Calculated properties

H3PO4-aided reaction of Si(OH)3-NHSi(OH)3 (SiN cluster model) with liquid water to break the Si-N bond, 3 further explicit waters, etchant at 1 mol/L, associative path by ωB97M-V/C-PCM//B3LYP-D4 (remark: this method missed its lab check; ωB97M-V's Si-N barriers are far below those from measured etch rates) => Gibbs energy barrier at 25 °C (largest rise from the reactants or any minimum reached first) 54.0 kJ/mol, log10 of the Eyring rate per bond in s⁻¹ (25 °C, 1 mol/L of etchant) 3.3
the aqueous cleavage of the Si-Br bond of SiH2(SiH3)-Br (a cluster model of silicon after a halogen's etch) by acid hydrolysis with H3O⁺, 3 further explicit waters, etchant at 1 mol/L, associative path by r²SCAN-D4/SMD//B3LYP-D4 (remark: this method missed its lab check; rough, as its top isn't a saddle; probably too high, as the hydronium must stay beside the bond) => Gibbs energy barrier at 25 °C (largest rise from the reactants or any minimum reached first) 55.0 kJ/mol, log10 of the Eyring rate per bond in s⁻¹ (25 °C, 1 mol/L of etchant) 3.2
aqueous cleavage of the B-O bond of B(OH)2-OSi(OH)3 (a cluster model of borosilicate glass) by NH2OH (by its O), 3 further explicit waters, etchant at 1 mol/L, an alternative to the lowest path found, associative path by PBE0-D3(BJ)/SMD//B3LYP-D4 (remark: this method missed its lab check) => Gibbs energy barrier at 25 °C (largest rise from the reactants or any minimum reached first) 53.0 kJ/mol
SiF3-NH2 + HF reaction in water (Si–N bond breaking, silicon nitride cluster model), 3 further explicit waters, etchant at 1 mol/L, associative path by ωB97M-V/SMD//B3LYP-D4 (remark: this method missed its lab check; ωB97M-V's Si-N barriers are far below those from measured etch rates) => Gibbs energy barrier at 25 °C (largest rise from the reactants or any minimum reached first) 73.0 kJ/mol, log10 of the Eyring rate per bond in s⁻¹ (25 °C, 1 mol/L of etchant) 0.0
Si–Ge bond cleavage in Si(GeH3)(OH)2-GeH3 (a cluster model of SiGe) by H3PO4 in aqueous solution, 3 further explicit waters, etchant at 1 mol/L, associative path by r²SCAN-D4/SMD//B3LYP-D4 (remark: this method missed its lab check; ωB97M-V's barriers for Ge and SiGe are far above those from measured etch rates) => Gibbs energy barrier at 25 °C (largest rise from the reactants or any minimum reached first) 71.7 kJ/mol, log10 of the Eyring rate per bond in s⁻¹ (25 °C, 1 mol/L of etchant) 0.2
the aqueous oxidation of the Ge-Si bond of Ge(SiH3)2(OH)-SiH3 (a cluster model of SiGe) by HO2⁻, 3 further explicit waters, etchant at 1 mol/L, an alternative to the lowest path found, multistep oxidation by r²SCAN-D4/SMD//B3LYP-D4 (remark: this method missed its lab check; ωB97M-V's barriers for Ge and SiGe are far above those from measured etch rates) => Gibbs energy barrier at 25 °C (largest rise from the reactants or any minimum reached first) 21.3 kJ/mol
aqueous-phase reaction of H2O2 with the aluminum silicate model cluster Al(OH)2(H2O)–OSi(OH)3 that breaks the Al–O bond but preserves the O–O bond, 3 further explicit waters, etchant at 1 mol/L, a path on which the metal first binds the new group by r²SCAN-D4/SMD//B3LYP-D4 (remark: this method missed its lab check; the metal has fewer neighbors than in many solids, so may react far more easily than its film; the metal may hold too few waters; ωB97M-V's barriers on metals are below measured ones; forms with a further bridge, which can be much lower, were left out) => Gibbs energy barrier at 25 °C (largest rise from the reactants or any minimum reached first) 59.3 kJ/mol, log10 of the Eyring rate per bond in s⁻¹ (25 °C, 1 mol/L of etchant) 2.4
Ge-Ge scission by HF2⁻(aq) (Ge model cluster: GeH(GeH3)2-GeH3), 3 further explicit waters, etchant at 1 mol/L, an alternative to the lowest path found, direct path with no adduct by PBE0-D3(BJ)/SMD//B3LYP-D4 (remark: this method missed its lab check; rough, as a constrained structure stands in for a saddle; ωB97M-V's barriers for Ge and SiGe are far above those from measured etch rates) => Gibbs energy barrier at 25 °C (largest rise from the reactants or any minimum reached first) 168.3 kJ/mol
the aqueous oxidation of the Si-H bond of Si(SiH3)3-H (a cluster model of silicon) by peracetic acid with HF, 3 further explicit waters, etchant at 1 mol/L, its parts already together, one-step oxidation by LC-ωPBE-D3(BJ)/SMD//B3LYP-D4 (remark: this method missed its lab check; B3LYP-D4 and ωB97M-V disagree, so the saddle may be misplaced) => Gibbs energy barrier at 25 °C (largest rise from the reactants or any minimum reached first) 157.0 kJ/mol, log10 of the Eyring rate per bond in s⁻¹ (25 °C, 1 mol/L of preassociated etchant) -14.7
reaction in which aqueous peracetic acid oxidizes the germanium–hydrogen bond of the GeH(SiH3)F-H cluster model for SiGe, 3 further explicit waters, etchant at 1 mol/L, multistep oxidation by PBE0-D3(BJ)/SMD//B3LYP-D4 (remark: this method missed its lab check; B3LYP-D4 and ωB97M-V disagree, so the saddle may be misplaced; ωB97M-V's barriers for Ge and SiGe are far above those from measured etch rates) => Gibbs energy barrier at 25 °C (largest rise from the reactants or any minimum reached first) 102.0 kJ/mol, log10 of the Eyring rate per bond in s⁻¹ (25 °C, 1 mol/L of etchant) -5.1
cleavage of the Si–C bond in Si(CH2SiH3)(OH)2-CH2SiH3 (model cluster for SiC or SiCO) by aqueous HF2⁻, 3 further explicit waters, etchant at 1 mol/L, an alternative to the lowest path found, dissociative path by ωB97M-V/C-PCM//B3LYP-D4 (remark: this method missed its lab check; rough, as a constrained structure stands in for a saddle) => Gibbs energy barrier at 25 °C (largest rise from the reactants or any minimum reached first) 176.5 kJ/mol
rupture of the silicon–silicon bond in a Si(SiH3)(OH)2-SiH3 cluster representing silicon by HF together with acetic acid in aqueous medium, 3 further explicit waters, etchant at 1 mol/L, its parts already together, an alternative to the lowest path found, associative path by PBE0-D3(BJ)/SMD//B3LYP-D4 (remark: this method missed its lab check) => Gibbs energy barrier at 25 °C (largest rise from the reactants or any minimum reached first) 79.1 kJ/mol